First-principles data

According to rev-vdW-DF2, the band of the bend of OH bonded to Si (mixed with the motion of the slab's own bonds; the higher in wavenumber of 2 such; one mode per cell) at the reacting site before the step O-H* + SiH2I2 → O-SiH2I* + HI on amorphous SiO2 with 4.1 OH per nm² (1.5 nm² cell) (remark: not checked against measurements; one small patch, and a learned potential made the glass; less sure, as it couples to atoms that were held) has an infrared intensity I<sub>⊥</sub> (per cell, field perpendicular to the surface plane) of 87 km/mol.